beta-trisilicon tetranitride (P6₃/m), substitutional Ir impurity at the Si site (Ir_{Si}), defects of charge +1, no scattering by free electrons or holes, mean over crystal directions; r²SCAN + T-matrix and Boltzmann transport (remark: this method missed its lab check on dopants that give free carriers; the defect's scattering is probably a little low; this method makes the pure crystal's conductivity far too high; a defect's relative effect may be much too large); threshold defect concentration (lowering the lattice thermal conductivity at 300 K by 10%): 1.2e+18 cm⁻³; threshold defect concentration (lowering the lattice thermal conductivity at 300 K by 50%): 2.2e+19 cm⁻³